Calculated properties

Crystal	Space group	Theory	Result
In4GaScN6	No. 25	HSE06 hybrid DFT	mean distance from In to its 4 nearest neighbours 2.157 Å
In2GaBP4	No. 25	r2SCAN meta-GGA	mean distance from In to its 4 nearest neighbours 2.509 Å
InGa3S6	P1	r2SCAN meta-GGA	mean distance from In to its 4 nearest neighbours 2.536 Å
InSnAu4Sb2Bi4	No. 6	DFT (PBEsol)	mean distance from In to its 4 nearest neighbours 2.866 Å; mean distance from Sn to its 4 nearest neighbours 2.873 Å
ScIn2AlN4	No. 6	DFT (PBEsol)	mean distance from In to its 4 nearest neighbours 2.149 Å
InGa4ScN6	No. 25	HSE06 hybrid DFT	mean distance from In to its 4 nearest neighbours 2.137 Å
AlIn5Ga2Te2Se6	No. 6	rev-vdW-DF2	mean distance from In to its 4 nearest neighbours 2.737 Å; mean distance from Al to its 4 nearest neighbours 2.501 Å
Ga6In2As7Sb	No. 8	HSE06 hybrid DFT	mean distance from In to its 4 nearest neighbours 2.635 Å
La3Cu4Al2In2	Fmm2	DFT (PBEsol)	mean distance from In to its 4 nearest neighbours 2.662 Å
In2Ga4SeS5	Cm	HSE06+D3	mean distance from In to its 4 nearest neighbours 2.559 Å
In3GaTeSeS2	Pm	DFT (PBEsol)	mean distance from In to its 4 nearest neighbours 2.662 Å
InGa3Sb2Bi2	No. 5	r2SCAN meta-GGA	mean distance from In to its 4 nearest neighbours 2.857 Å; mean distance from Ga to its 4 nearest neighbours 2.713 Å
InGa5Al2As8	C2	HSE06 hybrid DFT	mean distance from In to its 4 nearest neighbours 2.601 Å; mean distance from Ga to its 4 nearest neighbours 2.469 Å
AlIn2GaP3Sb	No. 6	HSE06 hybrid DFT	mean distance from In to its 4 nearest neighbours 2.584 Å; mean distance from Al to its 4 nearest neighbours 2.484 Å
Sr3Zn3CdIn2Ga6	No. 5	r2SCAN meta-GGA	mean distance from In to its 4 nearest neighbours 2.724 Å; mean distance from Cd to its 4 nearest neighbours 2.705 Å
GaIn4BP6	Cm	HSE06 hybrid DFT	mean distance from In to its 4 nearest neighbours 2.521 Å